Calculated properties

## GeTe2F12 (Pnnm)
r²SCAN shifted to the HSE06 gap results
absorption threshold for vertical transitions at α = 1 μm⁻¹: 6.70 eV
computed optical absorption onset relative to Eg: 0.04 eV
absorption threshold for vertical transitions at α = 10 μm⁻¹: 6.89 eV
α at 589 nm (direct transitions only): 0.00 per μm
photovoltaic efficiency limit of a 0.5 μm film from direct optical transitions: 0.0 %